Calculated properties

LDA gives the Nb3C2(0001) surface in R-3c (d_slab = 15.0 Å) an electron work function of 4.98 eV. rev-vdW-DF2 gives a film, in (11-20) orientation, of YCuP (thickness ≈ 8 Å, indices referred to the ordered cell, Au substituted for the outermost Cu) an electron work function of 4.72 eV. vdW-DF gives the (100) surface of TiIr2 in Cmmm (7.7 Å film) an electron work function of 4.19 eV. r2SCAN predicts that the PdAg5Sn2(11-20) surface in P3m1 (d_slab = 7.7 Å) has an electron work function of 4.22 eV.